With PBE, we obtain for monoclinic O4TeZn [P2/c] a ⟨d⟩ from the Te site to its 6 NNs of 1.978 Å. Calculations on monoclinic AuO8SbTe2 [P2] with PBEsol yield a ⟨d⟩ from the Te site to its 6 NNs of 1.969 Å. With PBE, we obtain for monoclinic copper indium telluride [C2/m] a ⟨d⟩ from the Te site to its 6 NNs of 2.946 Å. Calculations on monoclinic LiNaTe4Y2 [Cm] with r2SCAN yield a ⟨d⟩ from the Te site to its 6 NNs of 3.119 Å.